First-principles data

crystal	space group	case	method	remark	result
orthorhombic Al4In3N7	Imm2, No. 44	-	DFT (LDA)	-	theoretical largest energy gap near the Fermi level 0.889 eV; theoretical HOMO-LUMO energy gap ΔEHL 0.889 eV
orthorhombic SnAg6Au5	Immm, No. 71	-	HSE12s	-	density of states within about 0.4 eV of the Fermi energy 0.242 states/eV per atom
monoclinic Al3Ag5 (100) surface	C2/m, No. 12	9.2 Å film	r²SCAN+SOC	doubtful: it includes the strain energy of another functional's geometry	surface energy γ 0.89 J m-2
monoclinic ZrMgNa2Se4	P2/m, No. 10	neutral Mg vacancy, 32-atom cell	DD-RSH-CAM	-	theoretical HOMO-LUMO energy gap ΔEHL 0.000 eV; total magnetic moment per cell 0.000 μ_B; maximum local spin moment 0.000 μ_B
TiTa2W2Mo4	C2/m	-	HISS	-	density of states within about 0.2 eV of the Fermi energy 0.493 states/eV per atom
monoclinic ordered ZrS1.5Te0.5	C2/m, No. 12	neutral Te vacancy, 36-atom cell, from the pure elements	HSE06+D3(BJ)	doubtful: it includes the strain energy of another functional's geometry	E_f 3.02 eV
rhombohedral BiScMg2O6	R3, No. 146	-	LC-ωPBE	-	theoretical HOMO-LUMO energy gap ΔEHL 9.532 eV
Cd5STe4	Cm	-	DFT-PBEsol	doubtful: the gap is so narrow that the bands may be inverted	hole effective mass mh* harmonically averaged over directions 0.117 m_0
RuPdGa2	P4/mmm	(110) surface, 10.8 Å film	DFT (LDA)	doubtful	density of states within about 0.2 eV of the Fermi energy 0.467 states/eV per atom
rhombohedral Pb2NaLiCl6	R3, No. 146	-	hybrid DFT (HSE06)	-	volume per atom 27.3 Å³/atom
monoclinic calcium metavanadate (001) surface	C2/c, No. 15	11.1 Å film	hybrid DFT (HSE06)	-	theoretical smallest valence-to-conduction band gap at the same k-point 4.265 eV
tetragonal PdPt6Ir	P4/mmm, No. 123	-	DFT (r2SCAN)	-	density of states within about 0.4 eV of the Fermi energy 1.422 states/eV per atom
orthorhombic ZnCu5Sc6	Cmmm, No. 65	Hf-on-Sc substitution (next to 7 Cu, 6 Sc and 1 Zn), 1 in 18	hybrid DFT (HSE06)	-	substitution energy E_sub 0.53 eV
Ta2WAl	P4/mmm	(110) surface, 4.7 Å film	vdW-DF3-opt2	-	work function 5.05 eV
rhombohedral B5P2As2Sb	R3m, No. 160	Bi-on-As substitution (site 2 of 2), 1 in 6	DFT (r2SCAN)	-	substitution energy E_sub 2.46 eV
Ba4SrGaAl5	P-6m2	neutral Al-on-Ba antisite (14-fold site), 44-atom cell, from the pure elements	DFT (r2SCAN)	-	E_f 1.29 eV